Calculated properties

Task: estimate the PBEsol result for Cu4PbP10 (R3m).
Answer: average volume per atom 18 Å^3/atom